First-principles data

- Fe4B3 (C2/c), (001) surface, 3.7 Å film: r2SCAN net spin moment 1.28 μB per atom
- monoclinic hafnium(IV) oxide (P21/c), (001) surface plane, 10.5 Å slab: PBE valence band maximum below the vacuum level 7.18 eV